Formula & Space group & Case & Theory & Remark & Result & lab value \\
\hline
tetragonal YInN$_2$ & P4/mmm & - & PBEsol & - & average volume per atom 14 Å³ per atom & - \\
monoclinic Cd$_3$Zn$_2$S$_3$Se$_2$ & Cm & Bi$_{\mathrm{S}}$ (next to 1 Cd and 3 Zn), 1-in-9 replacement & r2SCAN & - & total magnetic moment per cell 1 μ_B; maximum site-projected spin moment 0.413 μ_B & - \\
RuNi & - & thin film exposing the (110) face, ≈9-Å-thick layer, film plane {100} in the underlying cubic frame, outermost Ru exchanged for W & PBEsol & - & DOS within ~0.2 eV of E$_F$ 1.320 states/eV per atom & - \\
tetragonal CaSnPb$_2$ & P4/mmm & Sr$_{\mathrm{Ca}}$, doped with 12.5% strontium & PBEsol & doubtful & DOS within ~0.4 eV of E$_F$ 0.396 states/eV per atom & - \\
monoclinic Nb$_2$Mo$_2$Se$_5$Te$_3$ & Pm & - & r2SCAN+rVV10 & - & DOS within ~0.4 eV of E$_F$ 0.408 states/eV per atom & - \\
HfZrBr2Cl6 & P1 & - & PW91 & doubtful: it includes the strain energy of another functional's geometry & formation energy per atom -1.8 eV/atom & - \\
tetragonal VNbO$_4$ & I4$_1$md & neutral vanadium-on-Nb antisite, 36-site supercell & r2SCAN & - & DOS within ~0.4 eV of E$_F$ 0.313 states/eV per atom; spin polarisation of the electronic states near the Fermi level 99.96 %; total magnetic moment per cell 12 μ_B; maximum site-projected spin moment 1.431 μ_B & - \\
rhombohedral MgScAlO$_4$ & R3m & at a (0001) biaxial strain of +0.5%, indices referred to the ordered structure's axes & PBE & - & lattice constant a 3.285 Å; lattice constant c 24.96 Å & - \\
rhombohedral BaScAlB$_2$O$_7$ & R3 & - & PBE & - & average volume per atom 17 Å³ per atom & - \\
trigonal Mg$_4$GeSiO$_8$ & P3m1 & V$_{\mathrm{Mg}}^{0}$ (site 2 of 2), 28-site supercell & r2SCAN+D3(BJ) & - & total magnetic moment per cell 2 μ_B; maximum site-projected spin moment 0.326 μ_B & - \\
LaMnSi2 & Cmcm & - & LDA & - & DOS within ~0.2 eV of E$_F$ 0.569 states/eV per atom; spin polarisation of the electronic states near the Fermi level -23.39 %; maximum site-projected spin moment 1.683 μ_B & ordered moment = 2.07 μB (TbFeSi2 type, for Mn, neutron diffraction) \\
rhombohedral PdIr & R$\bar{3}$m & - & PBEsol & - & average volume per atom 14 Å³ per atom & - \\
tetragonal ZrTiN$_2$ & P4/mmm & Zr$_{\mathrm{Ti}}^{0}$, 32-site supercell & PW91 & - & DOS within ~0.4 eV of E$_F$ 0.373 states/eV per atom & - \\
Mo2SSe2Te & P3m1 & - & PBE+D3(BJ) & - & theoretical maximum bandgap in the neighbourhood of the Fermi energy 0.354 eV; theoretical highest occupied to lowest unoccupied eigenvalue gap 0.354 eV & - \\
γ-TiCu & - & (0 0 1) face, 11.8 Å thick film & BLYP & - & DOS within ~0.2 eV of E$_F$ 1.173 states/eV per atom & - \\
GeSe & - & Tl$_{\mathrm{Ge}}$ in a sheet, doped with 25% thallium & PBEsol & doubtful & electron work function 4.4 eV & - \\
Bi$_2$Sb$_2$S$_3$Te$_3$ & - & Ti$_{\mathrm{Sb}}$ (6-fold site) in a sheet, 1-in-4 replacement & r2SCAN & doubtful & ionization potential (IP) 5.3 eV & - \\
t-ZrO$_2$ & - & (1 0 0) face, 5.4 Å thick film & HSE06 & - & theoretical min. direct gap 4.106 eV & ZrO2 (tetragonal, P42/nmc): smallest direct gap = 5.87 eV (film, nanostructure, 5 nm layers in Al2O3 nanolaminate, Al2O3 absorption subtracted, optical transmission and reflection) \\
orthorhombic Na$_2$LiGaAs$_2$ & Cmce & (1 1 0) face, 4.6 Å thick film & HSE06@PBE & - & ionization potential (IP) 4.2 eV & - \\
rhombohedral Au$_6$Cu & R$\bar{3}$m & Au$_{\mathrm{Cu}}^{0}$, 28-site supercell & PBE & - & average outward movement of the atoms coordinating the defect site 0.048 Å; maximum host-atom displacement 0.105 Å & - \\
TaNbCl8 & C2 & - & PBE+D3(BJ) & - & highest zone-center phonon frequency of the computed cell 382.6 cm^-1; mixing enthalpy with respect to C2/m NbCl$_4$ and C2/m TaCl$_4$ -2.918 meV atom⁻¹ & - \\
Sc$_6$Se$_3$TeS$_5$ & - & ultrathin sheet & HSE03 & doubtful & EA 4.8 eV & - \\
Al2AsSb & R3m & (11-20) surface, 10.5 Å film & PBEsol & - & EA 4.6 eV & - \\
orthorhombic Ga$_2$AlAs$_3$ & Imm2 & (1 0 0) face, 4.0 Å thick film & HSE06@PBE & - & EA 3.3 eV & - \\